vdW-DF3-opt2 gives the neutral oxygen self-interstitial (Oᵢ) in SOD-ZnO (24-atom cell, Zn-rich) (remark: doubtful: it includes the strain energy of another functional's geometry) a defect formation enthalpy ΔHf of 4.1 eV.
r2SCAN meta-GGA gives a (110)-oriented surface of Hf₂Zr₂TiN₅ (I4mm) (4.5 Å film) an electron work function of 2.7 eV.